Computed values

Bi1 P1 W1 in I4/mmm, tetragonal
functional: SCAN+rVV10
remark: doubtful: it includes the strain energy of another functional's geometry
energy of formation: 0.06 eV/atom

As1 Cs1 Na2 Se4 in I-42m, tetragonal
functional: r²SCAN
elastic Debye temperature: 156.7 K

Co5 Ge1 in Cmmm, orthorhombic
functional: PBEsol
net moment: 1.00 μB/atom

C8H14O4 in P1, at 0.5 GPa
functional: SOGGA11
remark: doubtful
mean electron mass: 7.13 m_e